Calculated properties

| compound | symmetry | system | functional | result |
|---|---|---|---|---|
| Heusler Co2FeSn | Fm-3m | - | PBEsol | density of states within about 0.2 eV of the Fermi level 1.325 states/eV per atom; mean Fermi velocity 1.902 10⁵ m/s; spin polarisation near the Fermi level -72.89 %; shear modulus (Hill average) 54.08 GPa; Young's modulus (Hill average) 147.4 GPa; elastic constant C11 214.8 GPa |
| W2ZrTiN4 | P3m1, trigonal | - | vdW-DF3-opt2 | density of states within about 0.2 eV of the Fermi level 0.465 states/eV per atom |
| Ir3Mg | Cmmm, orthorhombic | with the lattice vectors of Ir3Zn | r2SCAN | density of states within about 0.2 eV of the Fermi level 0.693 states/eV per atom; mean Fermi velocity 5.468 10⁵ m/s; Drude plasma energy (mean over directions) 7.298 eV; resistivity times mean free path, ρλ (mean over directions) 6.617 10⁻¹⁶ Ω m² |
| ordered Hf0.5Zr0.5N | I41/amd, tetragonal | - | r2SCAN+rVV10 | density of states within about 0.2 eV of the Fermi level 0.293 states/eV per atom |